With harmonic transition-state theory on rev-vdW-DF2, we obtain for the reaction CH3N* → CH2N* + H* on Mo(321) (remark: this method missed its lab check on barriers) a log10 k_fwd (s⁻¹) at 200 °C of 8.6, a log10 k_fwd (s⁻¹) at 300 °C of 9.2, a log10 k_fwd (s⁻¹) at 400 °C of 9.7 and a 300 °C reverse rate constant per site at unit coverages, log10(k/s⁻¹) of 3.8.
Calculations on *CH₃O → *CH₃ + *O over Ru(101̄1) with harmonic transition-state theory on r2SCAN+rVV10//rev-vdW-DF2 (remark: the same calculation in rev-vdW-DF2 missed its lab check on barriers) yield a log10 k_fwd (s⁻¹) at 200 °C of -0.8, a log10 k_fwd (s⁻¹) at 300 °C of 1.6, a log10 k_fwd (s⁻¹) at 400 °C of 3.4 and a 300 °C reverse rate constant per site at unit coverages, log10(k/s⁻¹) of -8.8.